Calculated properties

1. wurtzite AlN alloyed with Y at 8.33% of the cation sites, (0001) film, biaxial strain ε = -1%, one Al$_{44}$Y$_{4}$N$_{48}$ quasirandom cell, no domain walls: r2SCAN+rVV10 (remark: not checked against measurements) elastic stiffness C$_{11}$ 372 GPa, elastic stiffness C$_{12}$ 154 GPa, elastic stiffness C$_{13}$ 119 GPa, elastic stiffness C$_{33}$ 351 GPa, elastic stiffness C$_{44}$ 104 GPa
2. CH$_{4}$ on amorphous Si$_{2}$N$_{2}$O with 1.7 NH$_{2}$/nm², 3.4 OH/nm² and 3.4 NH/nm², intact molecule, surface coverage 0.85 nm^-2: HSE06-D3//r2SCAN+rVV10 (remark: not checked against measurements; one small patch, and a learned potential made the glass; the surface is metastable, as it has a lower form) E$_{ads}$ (negative for stable adsorption) -0.23 eV
3. Si$_{0.5}$Ge$_{0.5}$(100)-(2×1), with one Cl on each dimer atom, etch step (*Si)SiCl3 + Cl(g) → *Si• + SiCl4(g) (Cl• breaking the last Si-Si back bond; once the site has reacted with 2 Cl2), simulation cell with a 1.22 nm² cross-section parallel to the surface: r2SCAN+rVV10 (remark: includes the strain of a crowded layer; one random arrangement of the alloy; without the halogen atom's spin-orbit coupling) ZPE(TS) − ZPE(separated reactants) 0.00 eV, ΔZPE_ads (before reaction) 0.01 eV
4. gas-phase dissociation LaHEt2 → LaHEt + C2H5: r2SCAN-D4//ωB97X-D3(BJ) (remark: not checked against measurements) bond strength (BDE, 0 K) 2.46 eV